| formula | symmetry | system | method | result |
|---|---|---|---|---|
| CuAl3P2Se2 | No. 115 | +2% biaxial (001) strain at constant perpendicular cell length | r²SCAN | calculated E_g^dir 1.208 eV |
| NaTlZnS2 | No. 12 | - | BEEF-vdW | calculated E_g^dir 1.673 eV |
| ordered Mg0.5Cd0.5S0.25Te0.75 | No. 8 | -3.6% isotropic strain within the (001) plane | LDA | calculated E_g^dir 1.026 eV |
| ordered Mg0.75Zn0.25O | No. 221 | at a pressure of 10 GPa | HSEsol | calculated E_g^dir 5.710 eV |
| Y2In2GaN5 | No. 166 | -0.75% isotropic strain within the (10-10) plane | HSE06 | calculated E_g^dir 2.507 eV; strain energy per atom 1.310 meV/atom; mean in-plane stress σ_∥ (positive = tensile) -2.295 GPa |
| LuAlO3 (LuAP) | No. 26 | - | PBEsol | calculated E_g^dir 4.197 eV |
| ordered BaZn0.75Hg0.25As | No. 1 | lattice parameters set to Ca4Zn3HgAs4 values | PBE0 | calculated E_g^dir 1.448 eV |
| Fr2CsBiH2F4 | I4/mmm | - | r2SCANh | calculated E_g^dir 3.256 eV |
| Ca4Sc6O13 | No. 217 | - | r²SCAN | calculated E_g^dir 4.212 eV |
| In5GaSb5As | P3m1 | - | revM06 | calculated E_g^dir 1.363 eV |
| RbK2LaI6 | R3 | - | M05 | calculated E_g^dir 5.718 eV |
| HgNO2 (mercurous nitrite) | No. 14 | - | r2SCAN+D3(BJ) | calculated E_g^dir 2.326 eV |
| CsAgI2 | No. 129 | - | DSH+SOC | calculated E_g^dir 4.093 eV |
| SrO2 (strontium peroxide) | No. 63 | uniaxially strained by +2.25% along [001] | evGW@r2SCAN | calculated E_g^dir 6.868 eV |
| LiBaN | No. 62 | - | HSE12 | calculated E_g^dir 1.585 eV |
| AgCd2AlTe4 | No. 121 | at a pressure of 1.5 GPa | PBEsol | calculated E_g^dir 0.972 eV |